[PBEsol ΔSCF on r²SCAN+rVV10 geometries] bare (110) face of RuAl, surface Ru atom (bonded to 6 Al and 4 Ru, and to Cl of the adsorbate; level with the adsorbate-free surface's top heavy atom; one of 3 alike) beside reacted SnCl4 (split into Cl2Sn (on Ru) and 2 × Cl (on Al and Ru)), surface concentration Γ = 1.00 nm⁻² (remark: its lab check passed, but had no case like this; other products may be lower): Ru 3d5/2 binding energy shift relative to the substrate peak = -0.01 eV